Calculated properties

* Mn3Sn2Se2 in R-3m, No. 166, Sn-site Ge (12-fold site), 1 of 8 replaced: PBEsol density of states within about 0.4 eV of the Fermi level 0.560 states/eV per atom, spin polarisation near the Fermi level -18.70 %, net spin moment of the cell 21.46 μB, largest spin moment on one atom 1.887 μB
* Y3Ni2AuIn3 in P31m, No. 157, neutral interstitial O, 27-atom supercell: r2SCAN density of states within about 0.4 eV of the Fermi level 0.550 states/eV per atom
* CaInB2O6 in R-3, No. 148, B-site C, 1 of 8 replaced: r2SCAN-L density of states within about 0.4 eV of the Fermi level 0.413 states/eV per atom
* La6In2Au10Ag3Ga9 in C2, No. 5, pair in the middle configuration: HSE03 density of states within about 0.4 eV of the Fermi level 0.456 states/eV per atom